Calculated properties

Zn2GeTe4 in I-42m, (101) surface, 5.3 Å film / WC (remark: doubtful: it includes the strain energy of another functional's geometry) / surface formation energy: 0.3 J m-2
Mg4Pt2PdAu in R-3m, (10-10) surface, 5.2 Å film / r²SCAN+SOC (remark: doubtful: it includes the strain energy of another functional's geometry) / surface formation energy: 1.3 J m-2
tetragonal Ta<sub>5</sub>Rh<sub>4</sub>Pd in P4/mmm, (101) slab, 5.6 Å thick / r²SCAN+SOC (remark: doubtful: it includes the strain energy of another functional's geometry) / surface formation energy: 2.7 J m-2
orthorhombic GaAlS<sub>3</sub> in Pnma, (010) slab, 7.1 Å thick / PET-OMat-S (machine-learned potential) / surface formation energy: 0.4 J m-2
BaAu4As2 in C2/m, (100) surface, 8.0 Å film / DFT-r2SCAN / surface formation energy: 0.4 J m-2
tetragonal LaPdCuSn<sub>2</sub> in P4/nmm, (100) slab, 6.7 Å thick / rev-vdW-DF2 (remark: doubtful: it includes the strain energy of another functional's geometry) / surface formation energy: 1.1 J m-2
orthorhombic SrLaAuSTe<sub>2</sub> in Cmcm, (010) slab, 21.6 Å thick / r²SCAN+SOC (remark: doubtful: it includes the strain energy of another functional's geometry) / surface formation energy: 0.6 J m-2
C54 RuAl<sub>2</sub>, (001) slab, 4.4 Å thick / PET-OMat-S+D3(BJ) (machine-learned potential) / surface formation energy: 2.3 J m-2